Computed values

When one impact of a neutral 25 eV F atom on freestanding monolayer h-BN (incident along the normal, aimed at a point 0.1 Å from the highest B atom, on a line that passes 0.10 Å from B at the top and 1.38 Å from N at the top, slab at 0 K) is calculated with r2SCAN molecular dynamics (remark: not checked against measurements; one trajectory, not a mean), the energy along the normal that the reflected F lacks to escape is 0.73 eV and the lateral kinetic energy of the reflected F (as it comes clear) is 0.56 eV.